Simulation summary

Within SCAN, Sc2HfIr2 (P-3m1) is found to have an enthalpy of formation of -1.0 eV/atom.